First-principles data

Formula	Theory	Theoretical band gap E_g [eV]
alpha-magnesium hydride	hybrid DFT (HSE06)	4.8